Simulation summary

When interstitial H near the Si(110)/SiO2 interface (depth 7.5 Å in Si (interface 2), bonded to 2 Si in charge state +1 and to 1 Si in charge state -1) is calculated with HISS (remark: one site in one model; the same calculation in HSE06 missed its lab check), the (+1/-1) charge transition level above the Si VBM is 1.06 eV.